[r2SCAN] Ga4InAs5 [Cm], Si replacing As (SiAs) (site 4 of 5), site fraction 1/15: lattice constant a = 13.48 Å, lattice constant b = 4.050 Å, lattice constant c = 9.964 Å, mean distance from the doped site to its 4 nearest neighbours = 2.428 Å, change in volume per atom = -0.278 %